Calculated properties

EV93 run on Bi2Ge2O7 in No. 12 finished: effective mass of electrons = 0.58 m_0
r2SCAN+D3(BJ) run on Hg2MgO3 in No. 1 finished: effective mass of electrons = 0.81 m_0
DFT-r2SCAN run on InYSe3 in No. 161 finished: effective mass of electrons = 0.33 m_0
DFT-r2SCAN run on InAl5P2BiAs3 in P1 (remark: doubtful) finished: effective mass of electrons = 0.34 m_0
r2SCAN+rVV10 run on ScY5N6 in No. 12 (remark: doubtful) finished: effective mass of electrons = 0.21 m_0
DFT-PBEsol run on Ga4ZnMgSe6Te2 in No. 5 finished: effective mass of electrons = 0.14 m_0
DFT-r2SCAN run on Lu2Y2S3O4 in No. 38 finished: effective mass of electrons = 0.37 m_0
DFT-r2SCAN run on Ba2SH2 in No. 164 finished: effective mass of electrons = 0.70 m_0
r2SCAN+D3(BJ) run on InS in No. 166, 2D slab, 3 layers finished: effective mass of electrons = 0.22 m_0
DFT-PBEsol run on Rb2Tl4TaNbSe8 in P-42m (remark: doubtful) finished: effective mass of electrons = 1.32 m_0
DFT (LDA) run on Ga3AlBa2Se8 in No. 6 finished: effective mass of electrons = 0.41 m_0
AM05 run on LiNa3O4 in No. 8 finished: effective mass of electrons = 0.97 m_0
DFT-r2SCAN run on GaBiO3 in No. 62 (remark: doubtful) finished: effective mass of electrons = 0.79 m_0
DFT (LDA) run on Ag2HfCl6 in P-31m finished: effective mass of electrons = 0.61 m_0
MGGAC run on PbF3 in No. 225 finished: effective mass of electrons = 0.51 m_0
DFT-r2SCAN run on Al2In2SrBaTe8 in No. 89 finished: effective mass of electrons = 0.25 m_0
WC run on BaLi4As2 in No. 166 finished: effective mass of electrons = 0.39 m_0
DFT-r2SCAN run on CdZnMgS2Se in No. 9 finished: effective mass of electrons = 0.20 m_0
OFR2 run on MgB2S4 in I4/m finished: effective mass of electrons = 0.65 m_0
N12 run on Cu2SiS3 in No. 36 (remark: doubtful) finished: effective mass of electrons = 0.67 m_0
DFT-HSE06 run on ZnHgMg2Se3S in No. 8 finished: effective mass of electrons = 0.17 m_0
DFT-PBEsol run on Ga7N3SbAs3 in No. 146 (remark: doubtful: the gap is so narrow that the bands may be inverted) finished: effective mass of electrons = 0.03 m_0
DFT-r2SCAN run on Pb3Sn2STe4 in R3m finished: effective mass of electrons = 0.17 m_0
DFT-r2SCAN run on Mg2Hg2SSe3 in No. 8 finished: effective mass of electrons = 0.08 m_0